Computed values

r2SCAN, of the electrons alone, at long wavelengths run on PbSCNCl (Pnma, orthorhombic) finished: refraction index = 2.215, optical birefringence = 0.378
r2SCAN, of the electrons alone, at long wavelengths run on alpha-magnesium antimonide finished: refraction index = 3.360, optical birefringence = 0.210
r2SCAN, of the electrons alone, at long wavelengths run on NaOH·H2O (Cc, monoclinic) finished: refraction index = 1.465, optical birefringence = 0.061
r2SCAN, of the electrons alone, at long wavelengths run on ZrLu2O5 (I-4m2, tetragonal) finished: refraction index = 2.089, optical birefringence = 0.126
r2SCAN, of the electrons alone, at long wavelengths run on Lu2TeS2 (Immm, orthorhombic) finished: refraction index = 2.538, optical birefringence = 0.320
r2SCAN, of the electrons alone, at long wavelengths run on Na2Al2O7B2 (C2, monoclinic) finished: refraction index = 1.545, optical birefringence = 0.077
r2SCAN, of the electrons alone, at long wavelengths run on Ga2Mg3N4 (P-3m1, trigonal) finished: refraction index = 2.374, optical birefringence = 0.027
PBEsol, of the electrons alone, at long wavelengths run on ZrPbS3 (Pnma, orthorhombic) finished: refraction index = 3.655, optical birefringence = 0.011
r2SCAN, of the electrons alone, at long wavelengths run on half-Heusler IrTiAs finished: refraction index = 4.115, optical birefringence = 0.000
r2SCAN, of the electrons alone run on TaTiBaKO6 (R3m, rhombohedral) finished: refraction index = 2.264, optical birefringence = 0.057
r2SCAN, of the electrons alone, at long wavelengths run on Hf6Na7F31 (R-3, rhombohedral) finished: refraction index = 1.532, optical birefringence = 0.007
r2SCAN, of the electrons alone, at long wavelengths run on rubidium tetrafluoroborate (F-43m, cubic) finished: refraction index = 1.322, optical birefringence = 0.000; vs observed: RbBF4 (Pnma): refractive index = 1.333 (at 589 nm)
r2SCAN, of the electrons alone, at long wavelengths run on monoclinic rubidium tantalate finished: refraction index = 1.862, optical birefringence = 0.153
r2SCAN, of the electrons alone run on TlC2O2 (C2/m, monoclinic) finished: refraction index = 1.979, optical birefringence = 0.426
r2SCAN, of the electrons alone, at long wavelengths run on Cu2As3P (P-1) finished: refraction index = 4.280, optical birefringence = 0.411
r2SCAN, of the electrons alone, at long wavelengths run on CsHfO5As (Pna2_1, orthorhombic) finished: refraction index = 1.766, optical birefringence = 0.046
r2SCAN, of the electrons alone, at long wavelengths run on erbium orthovanadate (I4_1/amd, tetragonal) finished: refraction index = 2.003, optical birefringence = 0.188
r2SCAN, of the electrons alone, at long wavelengths run on orthorhombic perovskite GaYO3 finished: refraction index = 2.049, optical birefringence = 0.031
r2SCAN, of the electrons alone, at long wavelengths run on Bi2GaReO8 (Amm2) finished: refraction index = 1.933, optical birefringence = 0.060
r2SCAN, of the electrons alone, at long wavelengths run on NaFr2AsI6 (Fm-3m, cubic) finished: refraction index = 2.146, optical birefringence = 0.000
r2SCAN, of the electrons alone, at long wavelengths run on TiLuO3Cl (C2/m, monoclinic) finished: refraction index = 2.090, optical birefringence = 0.121
r2SCAN, of the electrons alone, at long wavelengths run on YPrO3 (Pnma, orthorhombic) finished: refraction index = 2.055, optical birefringence = 0.078
r2SCAN, of the electrons alone run on TcVO6 (P1, triclinic) finished: refraction index = 2.445, optical birefringence = 0.677
r2SCAN, of the electrons alone, at long wavelengths run on AlLiRb2F6 (Fm-3m, cubic) finished: refraction index = 1.452, optical birefringence = 0.000